Computed values

Crystal  Theory  Remark  Result
Rh-doped hcp-Co at 600 K  r2SCAN meta-GGA  -  free energy of segregation to grain boundaries -0.155 eV; segregation energy at the deepest site -0.246 eV; volume added per dissolved atom 4.287 Å³
FeNi(101)/GeS(100) Schottky contact  r²SCAN+rVV10 with HSE06 band edges  this method failed a lab check: a barrier's change between two metals on one substrate  electron barrier 0.60 eV; hole barrier 1.09 eV
In0.0625Al0.625Ga0.3125As/In0.375Ga0.625As0.9375Sb0.0625 on In0.3125Ga0.6875As(001)  HSE06 + SOC  -  electron barrier from the first layer into the second -0.727 eV; hole barrier from the first layer into the second -0.422 eV; calculated first layer's gap 1.797 eV; calculated second layer's gap 0.648 eV
Nb₂O₅(100)/CsO(011) stack  r²SCAN+rVV10 with HSE06 band edges  -  valence offset (film less substrate) -3.33 eV; conduction offset (film less substrate) -2.45 eV